First-principles data

We ran DFT-PBEsol on BaAlGeH (P3m1) and found that its Hill-averaged shear modulus G$_H$ is 39.95 GPa, its VRH Young's modulus is 94.87 GPa, its second-order elastic constant C$_{11}$ is 129.5 GPa, its second-order elastic constant C$_{12}$ is 29.80 GPa and its second-order elastic constant C$_{13}$ is 25.78 GPa.